DFT results

## ordered FeS₀.₅Se₀.₅ in P4mm, V_Se⁰, 32-atom simulation cell
rVV10 results
remark: doubtful
DOS within ~0.4 eV of E_F: 0.807 states/eV per atom
spin polarization ratio near the Fermi energy: -6.35 %
total spin moment per cell: 4.12 μB
maximum local spin moment: 1.925 μB

## CuB₄O₇ in Cmcm, Al_B (site 2 of 2), 1 out of 16
SevenNet-l3i5 (machine-learned potential) results
ΔE_sub: -0.27 eV